Computed values

Crystal  System  Functional  Co-H distance (new bond in the first product) [Å]  Co-H Mayer bond order (new bond in the first product)  Hirshfeld charge on the Co in the first product [e]  Si-C distance (new bond in the second product) [Å]  Si-C Mayer bond order (new bond in the second product)  Hirshfeld charge on the Si at the reaction site in the second product [e]
the gas-phase reaction CoCp(CO)2 + SiH(OSiH3)3 → CoH(CO)2 + Si(OSiH3)3(cyclo[CHCHCHCHCH])  second reactant: a molecular model of a hydride; surface modeled: silica  ωB97X-D3(BJ)  1.58  0.88  0.10  1.87  0.98  0.56